Computed values

At the r2SCAN meta-GGA level, an O atom (bonded to 3 In and 1 Zn; 2.63 Å from the defect) at an O vacancy with one H 3.7 Å away (charge -1; as H on metal; the missing O was bonded to 1 In and 2 Zn; the metals nearest to the vacant site are Zn at 1.7 Å, In at 1.8 Å, Zn at 1.8 Å, Zn at 3.0 Å and In at 3.4 Å) in amorphous indium zinc oxide with an atomic In:Zn ratio of 2:1 (remark: such values missed their lab check; a learned potential made the glass; it may ionize in a larger cell; metals trap two of the electrons, and in HSE06 such forms are almost never as stable as charge +1) shows a quadrupole coupling C_Q of ¹⁷O of -2.53 MHz and a field-gradient asymmetry η of 0.81.